At the MS1 level, a Si substitutional on Ga (Si_Ga) in hexagonal Ga₂CuHf₆ [P-62m] (1 out of 6) (remark: doubtful: it includes the strain energy of another functional's geometry) shows a ΔE_sub of -0.37 eV.